Computed values

* SiF2CH3* on Co/Si-terminated CoSi(100): rev-vdW-DF2 net QTAIM charge on the adsorbate 0.01 e, adsorption-induced work function change at a coverage of one adsorbate per 1.17 nm² 0.38 eV, maximum harmonic vibrational wavenumber of the adsorbate 3023 1/cm
* a free-standing (110) film of 12 cation layers cut from cubic (fluorite, Fm-3m) CeO2, bare: r²SCAN+rVV10 (remark: not checked against measurements) effective coordination number (ECN) in cation layer 1 from the surface, top and bottom averaged 5.9, effective coordination number (ECN) in cation layer 2 from the surface, top and bottom averaged 7.9, effective coordination number (ECN) in cation layer 3 from the surface, top and bottom averaged 8.0, effective coordination number (ECN) in cation layer 4 from the surface, top and bottom averaged 8.0, effective coordination number (ECN) in cation layer 5 from the surface, top and bottom averaged 8.0, effective coordination number (ECN) in cation layer 6 from the surface, top and bottom averaged 8.0